Computed values

compound & system & functional & lattice constant a [Å] & lattice constant c [Å] & mean distance from the doped site to its 3 nearest neighbours [Å] & change in volume per atom [%] \\
\hline
ThSi2-type YSi$_2$ & Ge replacing Si, 1 in 20 & DFT-r2SCAN & 3.980 & 14.62 & 2.443 & 0.655 \\